Calculated properties

At the r2SCAN level, TiNbCAs (P-6m2) shows a R at λ = 450 nm of 50 %, a R at λ = 550 nm of 47 %, a R at λ = 633 nm of 54 % and a R at λ = 650 nm of 54 %.
At the r2SCAN+rVV10 level, Cs₄MnAs₂S₈ (P-1) shows an As–S nearest-neighbor distance of 2.13 Å, a Mn–S nearest-neighbor distance of 2.59 Å and a Cs–S nearest-neighbor distance of 3.34 Å.